Q: What does PBE give for GeSi2N4 [P2_1/m] (ε_biax = -0.8% in the (001) plane)?
A: The strain energy E_s is 2.114 meV/atom and the average in-plane stress (σ_xx + σ_yy)/2 (tensile > 0) is -3.285 GPa.